| crystal | symmetry | system | theory | result | experimental value |
|---|---|---|---|---|---|
| GaInN$_3$Sc | Imm2, orthorhombic | - | DFT-PBE | calculated minimum direct energy gap 1.151 eV | - |
| bcc iron | Im$\bar{3}$m, cubic | -1% isotropic strain within the (001) plane | PET-OMat-S (machine-learned potential) | strain energy per atom 1.503 meV/atom; half-trace of the in-plane stress tensor (compression negative) -2.166 GPa | - |
| CrFeZnAl | P4mm | - | SevenNet-0 (machine-learned potential) | bulk modulus K 114 GPa | - |
| Mg$_5$S$_6$Zn | C2/m, monoclinic | +2% [100] uniaxial strain | DFT-PBEsol | harmonic average of the effective mass of holes over crystal directions 0.682 m_0; strain energy per atom 2.681 meV/atom; axial stress under uniaxial loading (tensile positive) 2.574 GPa | - |
| HfO$_5$W | Pmm2, orthorhombic | - | WC | calculated minimum direct energy gap 0.194 eV | - |
| CHf$_2$N$_4$Zr$_3$ | I4mm, tetragonal | - | DFT-PBE | E$_f$ -1.62 eV atom⁻¹ | - |
| Ba$_3$O$_9$Ti$_2$Zr | Amm2, orthorhombic | +1% isotropic strain within the (100) plane | WC | calculated minimum direct energy gap 3.138 eV | - |
| hcp rhenium | P6$_3$/mmc, hexagonal | -1.6% [1$\bar{1}$00] uniaxial strain | DFT-PBE | unit cell dimension a 2.744 angstrom; lattice parameter c 4.494 angstrom; theoretical density 20.88 g/cm^3; average distance from each atom to its closest neighbor 2.744 angstrom; minimum first-shell distance around Re 2.744 angstrom; maximum first-shell bond length around rhenium 2.790 angstrom | unstrained Re (hexagonal, P63/mmc): a = 2.76, c = 4.46 Å, density 21 g/cm³ (293.15 K) |